When a Fe_Sc center in trigonal Sc2C (discandium carbide) in P-3m1, No. 164 (on 1 of 18 sublattice sites) is calculated with r2SCAN (remark: doubtful), the cell parameter along the c axis is 5.586 angstrom and the mean dopant-site bond length (CN = 3) is 2.068 angstrom.